DFT results

[r2SCAN meta-GGA] B2 RuAl, Al-site Si (Si_Al) (remark: not checked against measurements): elastic dipole P, with P_ij = P δ_ij (positive for expansion of the host) = -3.2 eV
[rev-vdW-DF2//r²SCAN+rVV10] amorphous SiO2 with 4.1 OH/nm², reaction [C4H7O2]* + MoO2Cl2 → Cl* + [C4H7O2]MoO2Cl at a full inhibitor layer of butanoic acid (bound by nPrCOOH + OH* → C4H7O2* + H2O; 3.4 per nm²), less one molecule per cell,, 1.45 nm² cell (remark: not checked against measurements; from a constrained structure, not a true saddle; one patch of a glass that a learned potential made; the slab has a lower form): ΔE_TS (vs. separated reactants) = 0.82 eV, activation energy E_a referenced to the adsorbed state = 1.46 eV
[CCSD(T)//ωB97X-D3(BJ)] gas-phase ligand exchange between ZrCl4 and SiH2I2 to form ZrCl3I and SiH2ClI (remark: not checked against measurements; its basis overbinds saddles with such heavy atoms, so the barrier is probably too low): H(TS) − H(separated reactants) at 298 K on the singlet (S = 0) surface = 76.1 kJ mol⁻¹
[harmonic free energies on rev-vdW-DF2] an adlayer of atomic I on Sc/Si-terminated ScSi(010) (axes c < a < b), 1.16 nm² cell (remark: not checked against measurements; rough, and ignores reactions): θ_eq at 200 °C and 10 Pa I2 = 6.9 per nm², θ_eq at 300 °C and 10 Pa I2 = 6.9 per nm², θ_eq at 400 °C and 10 Pa I2 = 6.9 per nm²